Calculated properties

Hf5Sn3B4N4 (space group Cm); PBEsol (remark: doubtful: the cell and its end members may not have kept one structure); ΔH_mix relative to Hf2BN (Cmcm) and Sn2BN (Cmcm): -14.11 meV atom⁻¹